Simulation summary

Crystal	Symmetry	System	Functional	Remark	Result
Al6Re	No. 63	pair made of the nitrogen interstitial and a vacancy on the aluminum sublattice, vacancy on the 8f Al site, in a hole beside the vacant site	LAK + defect scattering theory	not checked against measurements; only the initial slope, as a whole at.% may add far less; only metastable, as the same atoms are lower as a pair	orientationally averaged specific residual resistivity (dilute limit) 92.3 μΩ cm per at.%
Al5W	P6322	interstitial O next to a vacancy of Al, vacancy on the 6g Al site	PBEsol + defect scattering theory	not checked against measurements; only the initial slope, as a whole at.% may add far less	orientationally averaged specific residual resistivity (dilute limit) 20.2 μΩ cm per at.%
Al4Ca	I4/mmm	rearranged defect that began as N on Al's site, begun on the 4d Al site	r2SCAN + defect scattering theory	not checked against measurements; a host atom left its site as it relaxed	orientationally averaged specific residual resistivity (dilute limit) 45.1 μΩ cm per at.%; specific residual resistivity along the a axis (dilute limit) 25.2 μΩ cm per at.%; out-of-plane (c-axis) residual resistivity per at.%, dilute limit 84.9 μΩ cm per at.%
TiSi	No. 62	pair made of the carbon interstitial and a vacancy on the titanium sublattice, in a hole beside the vacant site	PBEsol + defect scattering theory	not checked against measurements; only the initial slope, as a whole at.% may add far less	orientationally averaged specific residual resistivity (dilute limit) 97.0 μΩ cm per at.%
Ni2Al3	No. 164	pair made of the nitrogen interstitial and a vacancy on the aluminum sublattice, vacancy on Al Wyckoff site 2d	PBEsol + defect scattering theory	not checked against measurements; only metastable, as the same atoms are lower as a pair	orientationally averaged specific residual resistivity (dilute limit) 35.5 μΩ cm per at.%
CuAl	No. 12	pair made of the fluorine interstitial and a vacancy on the copper sublattice, vacant Cu 2a site, cell choice with β = 125°	r2SCAN + defect scattering theory	not checked against measurements	orientationally averaged specific residual resistivity (dilute limit) 9.72 μΩ cm per at.%; specific residual resistivity along the a axis (dilute limit) 11.2 μΩ cm per at.%; dρ_0,b/dc (c → 0) 7.91 μΩ cm per at.%; out-of-plane (c-axis) residual resistivity per at.%, dilute limit 9.35 μΩ cm per at.%
ZrSi2	Cmcm	added Cl atom, having taken the site of one Si, which it pushed off	PBEsol + defect scattering theory	not checked against measurements; a host atom left its site as it relaxed; another form has nearly the same energy	orientationally averaged specific residual resistivity (dilute limit) 60.3 μΩ cm per at.%
Al3Lu	No. 221	pair made of the nitrogen interstitial and a vacancy on the aluminum sublattice	PBEsol + defect scattering theory	not checked against measurements	Δρ_0/c in the dilute limit 18.8 μΩ cm per at.%
RuAl	Pm-3m	rearranged defect that began as N on Al's site	RPBE + defect scattering theory	not checked against measurements; a host atom left its site as it relaxed	Δρ_0/c in the dilute limit 16.0 μΩ cm per at.%
Al8Mo3	C2/m	interstitial N next to a vacancy of Mo, vacancy on the 2a Mo site, cell with β = 101°	RPBE + defect scattering theory	not checked against measurements; only the initial slope, as a whole at.% may add far less; may not be converged with the cell's size	orientationally averaged specific residual resistivity (dilute limit) 2430 μΩ cm per at.%
Al3Sc	Pm-3m	interstitial O next to a vacancy of Sc	RPBE + defect scattering theory	not checked against measurements	Δρ_0/c in the dilute limit 25.3 μΩ cm per at.%
Pd2Al3	No. 164	nitrogen interstitial, displacing one Pd atom from its lattice site	LAK + defect scattering theory	not checked against measurements; less reliable, as a host atom has left its site	orientationally averaged specific residual resistivity (dilute limit) 34.0 μΩ cm per at.%